ThAsTe [P4/nmm, tetragonal] | r2SCAN | net spin moment 0.00 μB per atom
Sc3VO6 [Ia-3] | r²SCAN+U | net spin moment 0.00 μB per atom
Y₅AsTe₄ [I4/mmm, tetragonal] | r²SCAN+rVV10 | net spin moment 0.00 μB per atom
MgZr3Pd12 [P4/mmm] | r2SCAN | net spin moment 0.00 μB per atom
In₃Na₂Ge [Cm, monoclinic] | r2SCAN | net spin moment 0.00 μB per atom
V₄SrO₉ [P4/n, tetragonal] | r2SCAN | net spin moment 0.00 μB per atom
Zn₄Rh₃ [R-3, rhombohedral] | r2SCAN | net spin moment 0.00 μB per atom
MgAs₂ [C2/m, monoclinic] | r²SCAN+rVV10 | net spin moment 0.00 μB per atom
ZnSrB₂O₅ [C2/c, monoclinic] | r²SCANh | net spin moment 0.00 μB per atom
Nb₂Cr₂O₁₁ [R-3m, rhombohedral] | r²SCAN+U | net spin moment 0.00 μB per atom
AlIn₂P₃ [Cc, monoclinic] | r2SCAN | net spin moment 0.00 μB per atom
Cu2CdSnSeS3 [Cm] | r²SCAN+rVV10 | net spin moment 0.00 μB per atom